Calculated properties

We ran GGA-PBEsol on Li2AuBr in Fm-3m and found that its E_form is -0.71 eV atom⁻¹.